Calculated properties

bilayer of BiTeI (Te-Bi-I from the bottom) sliding from AbC AcB to AbC BaC stacking, registry given bottom first, anions in caps by DFT-LDA (remark: not checked against measurements; the LDA lacks long-range dispersion) -> interlayer binding energy in AbC BaC stacking 11.37 meV Å⁻²
multilayer WS2 with 6 layers ordered AbA, BcB, CaC, AbA, BcB, CaC from the bottom up, registry given bottom first, anions in caps by rev-vdW-DF2 (remark: not checked against measurements; this method probably binds layers somewhat too strongly) -> interlayer binding energy per interface 22.58 meV Å⁻²
a stack of MoS2, WS2 and MoS2 (bottom to top) in AbA BcB CbC stacking, sites lettered from the bottom, anions in capitals, strained to a common lattice by rev-vdW-DF2 (remark: not checked against measurements; this method probably binds layers somewhat too strongly) -> interlayer binding energy per interface 22.56 meV Å⁻²
stack of α-In2Se3 (fourfold side up), α-In2Se3 (fourfold side down) and α-In2Se3 (fourfold side down) (bottom to top) in AcBbA BaAcB AbBcA stacking, registry given bottom first, anions in caps by optB86b-vdW (remark: not checked against measurements; rough, as the gap is nearly or fully closed; sensitive to the choice of valence shells) -> interlayer binding energy per interface 19.28 meV Å⁻²
6-layer AbACaCAbABcBAbABcB MoS2, registry given bottom first, anions in caps by r2SCAN+rVV10 (remark: not checked against measurements) -> interlayer binding energy per interface 22.17 meV Å⁻²
monolayer boron phosphide on a polar monolayer of CuInP2Se6, 2×2 on 1×1 cells, the polar layer strained to fit, the polar layer's dipole away from boron phosphide, which lies on its side without the Cu by r2SCAN+rVV10 (remark: not checked against measurements) -> binding energy between the layers 14.18 meV Å⁻², interlayer distance between facing atomic planes 3.700 Å, electrostatic potential difference (top vacuum minus bottom vacuum) -0.280 V, electron transfer from the polar layer to boron phosphide -4.17 ×10¹² cm⁻²
4L GaS (AbbA/BccB/AbbA/BaaB), registry given bottom first, anions in caps by rev-vdW-DF2 (remark: not checked against measurements; this method probably binds layers somewhat too strongly) -> interlayer binding energy per interface 15.85 meV Å⁻²